Simulation summary

- tetragonal Ba<sub>2</sub>TlNbO<sub>6</sub> [#87]: r2SCAN meta-GGA electron effective mass 0.33 m_e
- hexagonal NaSnAs [#186]: TM (remark: doubtful: the gap is so narrow that the bands may be inverted) electron effective mass 0.26 m_e
- half-Heusler NbFeBi [#216]: revTPSS electron effective mass 0.34 m_e
- Cs2PbCl6 [P-3m1]: HISS+SOC electron effective mass 0.76 m_e
- monoclinic GeSeSO<sub>8</sub> [#8]: r²SCAN+D3(BJ) electron effective mass 0.70 m_e
- cubic Rb<sub>3</sub>VO<sub>4</sub> [#215]: vdW-DF electron effective mass 0.74 m_e
- CdIn4P4Se [R3m]: DFT (PBEsol) electron effective mass 0.04 m_e
- tetragonal BeCdSi<sub>2</sub>P<sub>4</sub> [#82]: r2SCAN meta-GGA electron effective mass 0.35 m_e